Simulation summary

Compound & Case & Theory & Remark & Solution energy (taking up bixbyite Gd2O3 and giving off monoclinic HfO2) [eV per Gd] & Magnitude of the change on doping in the vacuum-level step [eV] \\
\hline
a free-standing (001) film of 6 cation layers cut from antipolar orthorhombic (Pbca) HfO2 & indexed on a 10.0 × 5.2 × 5.0 Å cell, bare, doped with 2 Gd for Hf and 1 O vacancy per 52 Å² cell, dopants in the middle layers & r2SCAN+rVV10 & not checked against measurements; includes a rearrangement of a face & 0.412 & 1.14 \\